tetragonal Fe5VZr4 (space group P4/mmm)
functional: r2SCAN
ε″ (interband, 3 eV): 18
ε″ (interband, 5 eV): 12

orthorhombic Ag3PtY2 (space group Pmm2)
functional: r2SCAN
Fermi-level density of states g(EF) in the presence of SOC: 0.63 per eV per atom

monoclinic VTi5C5 (space group C2/m)
functional: r2SCAN
compression modulus: 236 GPa

tetragonal InTl4Cl5 (space group I4)
functional: r2SCAN+rVV10
electron effective mass m*: 0.48 m_e

Tl2HgI8 (space group C2/m)
functional: r2SCAN+rVV10
number of electrons in occupied 5d states per Hg atom: 10
occupied Hg 5d band center relative to the valence band maximum: -6.18 eV
number of electrons in occupied 6s states per Tl atom: 1.3
occupied Tl 6s band center relative to the valence band maximum: -6.31 eV
number of electrons in occupied 6p states per Tl atom: 1.6
number of electrons in occupied 5p states per I atom: 5.2

tetragonal In4MgCa5 (space group P4/mmm)
functional: r2SCAN
ε″ (interband, 3 eV): 7.3
ε″ (interband, 5 eV): 4.1

orthorhombic Hg2BiCsS4 (space group I222)
functional: r2SCAN+rVV10 shifted to the HSE06 gap
refractive index along the a axis at 589 nm: 3.18
real part of the refractive index for E ∥ b at 589 nm: 2.92
refractive index n in the crystallographic c direction at λ = 589 nm: 2.59

cubic In2Pd6Sr3 (space group Im-3m)
functional: r2SCAN
average partial charge on strontium by Bader partitioning: 1.29 e
average partial charge on palladium by Bader partitioning: -0.69 e
average partial charge on indium by Bader partitioning: 0.20 e

FeC4PH12Br4 (space group F-43m)
functional: r2SCAN+rVV10
conduction-band density-of-states effective mass: 11 m_e
effective density of states for electrons at T = 300 K: 8.9e+20 cm^-3
energy offset of the next same-spin conduction band: 0.00 eV
effective mass of holes: 2.1 m_e
density-of-states mass md* for holes: 5.8 m_e
hole effective density of states (Nv) at 300 K: 3.5e+20 cm^-3

triclinic C16H13N3O4S2 (space group P-1)
functional: r2SCAN+rVV10
number of electrons in occupied 2p states per N atom: 3.5
occupied N 2p band center relative to the valence band maximum: -3.73 eV
number of electrons in occupied 3p states per S atom: 1.6
occupied S 3p band center relative to the valence band maximum: -6.98 eV

orthorhombic InPdAgO4 (space group Imma)
functional: r2SCAN
bulk modulus divided by modulus of rigidity: 3.96
longitudinal wave speed cL: 5.07 km/s
transverse speed of sound: 2.20 km/s
average sound velocity: 2.49 km/s
ΘD: 314 K
theoretical minimum κL: 0.94 W/(m·K)

orthorhombic NiLaGe2 (space group Cmmm)
functional: r2SCAN
Ni quadrupolar coupling constant CQ (absolute value): 5.70 MHz
highest zero-field quadrupole resonance frequency of the Ni nuclei: 2.87 MHz